| Crystal | Symmetry | Case | Theory | Remark | Result |
|---|---|---|---|---|---|
| α-cristobalite SiO2(101) with 4.9 single silanols per nm² | - | F atom (in F4HOW; bonded to W; one of 4 alike) of the adsorbed product of the step O-WF5* + H2O → O-WF4(OH)* + HF (earlier: WF6 binds at O-H and loses F as HF), coverage 0.61 per nm² | r²SCAN ΔSCF on r²SCAN+rVV10 geometries | not checked against measurements; the product may have lower forms | initial-state term of ΔE_B(F 1s) relative to F attached to W in WF₆ gas -1.27 eV |
| vacancy-compensated Ba-doped HfO₂ in the antipolar Pbca structure, 3.12% Ba on cation sites, 1.56% V_O on O sites | - | clamped to the polar phase's (001) plane at -2% biaxial strain, in its own lowest orientation, one quasi-random Hf31BaO63 cell | DFT-LDA | not checked against measurements | calculated bandgap energy (counting any defect levels) 4.04 eV |
| amorphous InGaZnO4 | - | O atom (bonded to 2 In, 1 Ga and 1 Zn; 3.15 Å from the defect) at an O vacancy holding two H (charge +2; as one H on metal and a hydroxyl; the missing O was bonded to 3 In and 1 Ga; nearest metals In at 2.1 Å, In at 2.2 Å, Ga at 2.3 Å, In at 2.4 Å and Ga at 3.4 Å) | HSE06 on r²SCAN geometries | such values missed their lab check; a learned potential made the glass | ¹⁷O quadrupolar coupling constant C_Q -1.61 MHz |
| BaTiO₃ (perovskite, 8 f.u. cell, 5 Zr in place of Ti) | - | one quasi-random cell, stress-free, space group Amm2, pseudocubic axes a ≤ b ≤ c | PBEsol on r²SCAN+rVV10 geometries | not checked against measurements; functionals give different space groups | ⟨Z*_aa⟩ of Zr 6.44 e; site-averaged b-axis Born effective charge of zirconium 6.26 e; average c-axis Born charge of zirconium 6.26 e; ⟨Z*_aa⟩ of O -3.02 e; site-averaged b-axis Born effective charge of oxygen -2.91 e; average c-axis Born charge of oxygen -2.91 e |
| 2H-WSe₂ | P6₃/mmc | Pt_W | r²SCAN+rVV10 with HSE06 band edges | spin-orbit coupling matters here, and is left out; not converged with the cell's size; less sure for a partly filled d or f shell | (1+/0) level relative to the valence band maximum 0.26 eV; (1+/0) level's depth below the conduction band minimum 1.24 eV |
| gas-phase dissociative electron attachment e⁻ + BCl2(Me-amd) → BCl2⁻ + Me-amd | - | Me-amd: N,N'-dimethylacetamidinato | B2GP-PLYP-D3(BJ)//ωB97X-D3(BJ) | not checked against measurements | thermochemical reaction threshold ΔE(0 K) 4.18 eV |
| clean tungsten (110) surface | - | reaction [C5H4N]* + Mo(CO)6 → [C5H4N]Mo(CO)5* + CO at a full inhibitor layer of pyridine (bound by pyridine → C5H4N* + ½ H2; 4.7 per nm²), 1.48 nm² cell | optB88-vdW//r²SCAN+rVV10 | not checked against measurements; a higher saddle may lie on the way | ΔE‡ relative to the separated reactants 2.69 eV; activation energy E_a referenced to the adsorbed state 3.23 eV |
| Chevrel-phase NaMo₆Se₈ | - | r2SCAN structure | PBEsol + Boltzmann transport with a constant mean free path | not checked against measurements | transverse ordinary magnetoresistance Δρ/ρ_0 (three-axis mean, B × mean free path = 100 T·nm) 1.2 %; transverse ordinary magnetoresistance Δρ/ρ_0 (three-axis mean, B × mean free path = 1000 T·nm) 37 %; orbital contribution to the longitudinal magnetoresistance at Bλ = 100 T nm, averaged over x, y and z 0.78 %; orbital contribution to the longitudinal magnetoresistance at Bλ = 1000 T nm, averaged over x, y and z 21 % |